Calculated properties

r2SCAN+rVV10 run on niter (potassium nitrate) finished: net magnetic moment μ = 0.0 μB per atom
r2SCAN run on trigonal InZnGeN3 (space group P3m1) finished: average volume per atom = 13 Å³/atom
r2SCAN run on orthorhombic Nb2Sr3As4 (space group Pmn2_1) finished: average volume per atom = 27 Å³/atom
AFQMC on cohesion (against r2SCAN) run on Be4AlO4N (space group R-3m) finished: change in cohesive energy on going from DFT to auxiliary-field QMC = -0.11 eV/atom
r2SCAN+rVV10 run on rhombohedral AlGaNi2S5 (space group R3m) finished: E_hull (compound itself excluded from the hull) = 7 meV per atom, cohesive energy Ec = 4.36 eV/atom
r2SCAN run on tetragonal InZnCdLiTe4 (space group I-4), (1 0 0) slab finished: surface formation energy = 0.5 J m-2
r2SCAN run on triclinic Nb2Sn4Hf2O13 (space group P1) finished: crystal density = 6.54 g/cm³, E_hull (compound itself excluded from the hull) = 46 meV per atom, cohesive energy Ec = 6.15 eV/atom
r2SCAN+rVV10 run on rhombohedral CuLa4P4O (space group R-3m) finished: computed band gap = 0.0 eV